Sr4ZnCdBi4 (space group Cm) was studied in SOGGA11, where its energy of mixing from Sr2CdBi2 and Sr2ZnBi2 in the Cmc21 structure equals 2.582 meV/atom.